{"formula": "silicon-doped cubic BN (space group F-43m), 1.56% N-site substitution, 1.3×10²¹ cm⁻³", "case": "regular array of uncharged dopant atoms, r2SCAN-optimized cell of the undoped host, site point group 3m, spin-orbit effects omitted", "xc": "TASK on r2SCAN geometries", "remark": "not checked against measurements; another form is close in energy, and other methods may prefer it", "share of the conduction band edge on Si [%]": 2.2, "spin splitting of the conduction band edge (minority minus majority) [eV]": 0.028}